compound	symmetry	system	theory	theoretical band gap [eV]
AlGaTeSSe	Pc	[100]–[010] shear strain: +3.38%	B1WC	2.76